First-principles data

crystal & case & functional & remark & result \\
\hline
SiO2 on diamond(111) & mean line of the regular Si atoms inside the amorphous SiO2 in a stack & r2SCAN ΔSCF on HSE06 geometries & one small model of the interface & core-level Si 2p binding energy (from the valence band maximum of diamond, calibrated to one measured line) 103.65 eV \\
amorphous SiO2 between TiN(001) electrodes with 1.7 more O per nm² & Si atom (bonded to 3 O at 1.66 to 1.74 Å and 1 Ti at 2.78 Å; 1.2 Å from the defect's centre; 2.6 Å into the amorphous SiO2 from the electrode's outer plane) at an O vacancy (1.9 Å into the amorphous SiO2 from the electrode's outer plane) in a stack & PBEsol ΔSCF on r2SCAN geometries & atoms' shifts narrowly missed their lab check; one small model of the interface; the oxide's binding energies are probably too high & Si 2p BE (vs. E$_{F}$, calibrated to one measured line) 101.42 eV \\